TaNbSe5 in Pm / DFT (PBE) / mean atomic volume 28.8 Å3/atom
BaCa2As2 in P-3m1 / DFT-LDA / mean atomic volume 31.0 Å3/atom
Si3As3N in P63/m, (0001) in-plane biaxial strain of +3% / PET-OMat-S+D3(BJ) (machine-learned potential) / mean atomic volume 20.9 Å3/atom
Sn5Si9 in R3m, +2.4% [11-20] uniaxial strain / PET-OMAD-S (machine-learned potential) / mean atomic volume 25.0 Å3/atom